Computed values

formula & space group & system & functional & remark & result & experimental value \\
\hline
MgS & - & film with its surfaces parallel to the (001) planes, thickness: approx. 10 Å & GGA-PBE & - & calculated E_gap 2.90 eV & - \\
WMo3 & P4/mmm & under +1.5% of biaxial strain in the (001) plane & r²SCAN & - & near-Fermi-level density of states (DOS, window half-width ≈ 0.4 eV) 0.536 states/eV per atom & - \\
hexagonal GaP & - & (10-10) facet, t_film = 13.3 Å & GGA-PBEsol & - & electron affinity (EA) 3.96 eV & GaP (F-43m): electron affinity 4 eV (300 K) \\
orthorhombic Ta2NbGe4Si2 & #21 & - & GGA-PBEsol & - & bulk modulus B_0 173 GPa & - \\
scheelite ZrGeO4 & - & (001) facet, t_film = 10.5 Å & GGA-PBEsol & - & electron affinity (EA) 3.77 eV & - \\
monoclinic Hg6SeTe5 & #8 & (010) facet, t_film = 20.5 Å & DFT-LDA & - & WF 5.06 eV & - \\
cubic CdO & #225 & (001) facet, t_film = 9.4 Å & r²SCAN+D3(BJ) & - & IP 4.98 eV & - \\
tetragonal LiBeAs & #129 & (001) facet, t_film = 18.2 Å & vdW-DF-C09 & - & surface energy per unit area 0.55 J/m2 & - \\
trigonal InGaAlN3 & #156 & Hg atom occupying an In lattice site (Hg_In) (site 1 of 2), 1-in-6 replacement & GGA-PBEsol & - & a-axis lattice constant 3.251 Å; c 16.20 Å; mean distance between the dopant and its 4 nearest neighbours 2.217 Å; lattice volume change on a per-atom basis -0.052 % & - \\
Ti2SiGe & Pmn21 & - & MACE-MPA-0 (machine-learned potential) & without LO-TO splitting & highest-frequency Γ mode without LO–TO splitting 344 cm^-1 & - \\
Ga4Al3Sb7 & Cm & neutral Sb vacancy (site 2 of 7), 42-atom cell & GGA-PBEsol & - & calculated highest occupied to lowest unoccupied eigenvalue gap 0.000 eV & - \\
rhombohedral ordered Mg0.2Zn0.8S & #160 & - & GGA-PBEsol & - & enthalpy of formation -0.92 eV atom⁻¹ & - \\